First-principles data

AlLiLu4Se8 (F-43m, cubic) | MACE-MPA-0 (machine-learned potential) | formation energy -1.61 eV per atom
Mn5Si3-type Si3Zr5 (P63/mcm, hexagonal) | PBE+rVV10L | density of states within about 0.4 eV of the Fermi level 0.513 states/eV per atom